First-principles data

Compound & Symmetry & Theory & Total magnetic moment per atom [μB/atom] \\
\hline
Nb1 O4 W1 & P2/c & r2SCAN+U & 0.00 \\
O18 S6 & R$\bar{3}$ & r2SCAN+D4 & 0.00 \\
Mo2 Pd1 Rh15 & P$\bar{6}$m2 & r2SCAN & 0.00 \\
Ag2 Be2 S5 Sn1 & Pc & r2SCAN+rVV10 & 0.00 \\